## Zr2WTiTe8 [P-1], Sc substituting for Zr, 1 in 6
r2SCAN+rVV10 results
cell length a: 6.616 angstrom
length of lattice vector b: 7.624 angstrom
c lattice constant: 7.736 angstrom
mean dopant–neighbour distance over the 6 closest atoms: 2.863 angstrom
volumetric strain based on volume per atom: 0.261 %

## La$_6$GeAs$_3$S$_2$ [P$\bar{1}$], Al$_{\mathrm{As}}$ (site 2 of 2), 1 of 9 replaced
r²SCAN results
cell length a: 4.341 angstrom
length of lattice vector b: 8.685 angstrom
c lattice constant: 9.677 angstrom
mean dopant–neighbour distance over the 6 closest atoms: 3.135 angstrom
volumetric strain based on volume per atom: 0.631 %

## chalcopyrite CuAlSe2 [I-42d], Pd substituting for Al, 1 in 10
r²SCAN results
cell length a: 5.590 angstrom
c lattice constant: 11.09 angstrom
mean dopant–neighbour distance over the 4 closest atoms: 2.481 angstrom
volumetric strain based on volume per atom: 0.237 %

## Ga$_4$Al$_3$P$_4$As$_3$ [Cm], Hg$_{\mathrm{Al}}$ (site 3 of 3), 1 of 9 replaced
r²SCAN results
cell length a: 17.23 angstrom
length of lattice vector b: 3.910 angstrom
c lattice constant: 9.670 angstrom
mean dopant–neighbour distance over the 4 closest atoms: 2.572 angstrom
volumetric strain based on volume per atom: 0.865 %

## chalcopyrite copper indium ditelluride, Ga$_{\mathrm{In}}$, 1 of 8 replaced
r²SCAN results
cell length a: 6.212 angstrom
c lattice constant: 12.42 angstrom
mean dopant–neighbour distance over the 4 closest atoms: 2.681 angstrom
volumetric strain based on volume per atom: -1.235 %

## Nb$_3$B$_4$ [C2/m], Al$_{\mathrm{B}}$ (3-fold site), 1 of 20 replaced
r²SCAN results
cell length a: 4.598 angstrom
length of lattice vector b: 14.26 angstrom
c lattice constant: 3.176 angstrom
mean dopant–neighbour distance over the 3 closest atoms: 2.030 angstrom
volumetric strain based on volume per atom: 2.855 %

## Sr$_2$PtZn [P2$_1$/m]
r²SCAN results
cell length a: 6.162 angstrom
length of lattice vector b: 4.448 angstrom
c lattice constant: 8.813 angstrom
ρ: 6.327 g/cc
mean nearest-neighbour distance: 2.867 angstrom
β (conventional cell): 108.8 degrees

## MnCo$_3$B$_2$ [Fmm2]
r²SCAN results
cell length a: 4.193 angstrom
length of lattice vector b: 7.176 angstrom
c lattice constant: 7.077 angstrom
ρ: 7.902 g/cc
mean nearest-neighbour distance: 2.124 angstrom
mean Mn–neighbor distance (15 nearest neighbors): 2.482 angstrom